AlNaCs2Cl6 (space group Fm-3m, cubic); PBEsol; unit cell dimension a 10.20 angstrom
alpha-lithium metaaluminate (space group R-3m, rhombohedral), (11-20)-oriented surface, 12.7 Å film; TPSS; calculated smallest direct gap 3.788 eV